First-principles data

| Crystal | System | Functional | Remark | E^f (q = -2) [eV] |
|---|---|---|---|---|
| O-vacancy defect near the Hf₀.₅Zr₀.₅O₂(100) (orthorhombic)/Al₂O₃ (amorphous) interface | 0.1 Å into the amorphous Al2O3 from interface 2, at a site bonded to 2 Al + 1 Hf + 1 Zr, Fermi level at the VBM of orthorhombic Hf0.5Zr0.5O2, against O2 molecules | DFT-r2SCAN | one site in one model; a broken-symmetry spin state; not checked against measurements | 14.67 |